Calculated properties

Task: estimate the GGA-PBEsol result for tin as a solute on the (111) face of copper (No. 225) (stepped (557) surface, no reconstruction, 12.4 Å wide terraces, close-packed A steps decorated with one Sn adatom every 7.6 Å).
Answer: vertical distance above the unrelaxed step edge 0.13 Å, lateral position relative to the bulk-terminated step edge (lower-terrace side positive) 2.23 Å and shortest tin-copper distance 2.62 Å

Q: What does GGA-PBEsol give for an atomic O adsorbate on the (111)-oriented surface of nickel (No. 225) (stepped (557) surface, no reconstruction, close-packed A steps separated by 12.0 Å terraces, O adsorbed every 7.3 Å along the step in a threefold hcp site formed by 2 edge and 1 terrace Ni atoms)?
A: The vertical distance above the unrelaxed step edge is 1.09 Å, the lateral position relative to the bulk-terminated step edge (lower-terrace side positive) is -0.59 Å and the shortest oxygen-nickel distance is 1.79 Å.

Task: estimate the GGA-PBEsol result for copper as a solute on the (111) face of platinum (No. 225) (surface: vicinal (332) (unreconstructed), step: B (close-packed, triangular microfacet), terrace width: 12.8 Å, line density: 1 Cu/8.3 Å of step, site: substitutional Cu_Pt (top layer, step foot)).
Answer: vertical distance above the unrelaxed step edge -2.14 Å, lateral position relative to the bulk-terminated step edge (lower-terrace side positive) 0.98 Å and shortest copper-platinum distance 2.68 Å

Q: What does GGA-PBEsol give for molybdenum as a solute on the (0001) face of ruthenium (No. 194) ((011̄9) vicinal slab, no reconstruction, alternating A/B steps, avg. terrace width 10.5 Å, step type: B (close-packed, triangular microfacet), coverage: 1 Mo per 8.1 Å of step, configuration: step-attached adatom)?
A: The vertical distance above the unrelaxed step edge is -0.29 Å, the lateral position relative to the bulk-terminated step edge (lower-terrace side positive) is 2.28 Å and the shortest molybdenum-ruthenium distance is 2.43 Å.

Q: What does GGA-PBEsol give for the solute Ru on the (110) surface of Mo (Im-3m) (unreconstructed, with the step along [1-11], on the vicinal (5 4 -1) surface with terraces 11.5 Å wide, one Ru per 8.1 Å of step, with Ru in place of a top-layer Mo atom at the step's foot)?
A: The vertical distance above the unrelaxed step edge is -2.21 Å, the lateral position relative to the bulk-terminated step edge (lower-terrace side positive) is 1.32 Å and the shortest ruthenium-molybdenum distance is 2.59 Å.

Task: estimate the GGA-PBEsol result for an atomic O adsorbate on the (111)-oriented surface of rhodium (No. 225) (hcp-bound O at the foot of the A step (2 Rh_terrace, 1 Rh_foot), unreconstructed (557) vicinal with 13.1 Å wide terraces, step coverage 1 O per 8.0 Å).
Answer: vertical distance above the unrelaxed step edge -0.93 Å, lateral position relative to the bulk-terminated step edge (lower-terrace side positive) 3.18 Å and shortest oxygen-rhodium distance 1.97 Å